optB86b-vdW on r2SCAN geometries gives an Ag-for-Al substitution in Al2Cu [I4/mcm] (element-rich limits at μi = μi(pure element) or where a vacancy formation energy reaches zero, other compounds neglected) (remark: not checked against measurements) an Ag impurity formation energy in the Cu-rich limit, referenced to bulk Ag of 0.35 eV and an Ag impurity formation energy in the Al-rich limit, referenced to bulk Ag of 0.59 eV.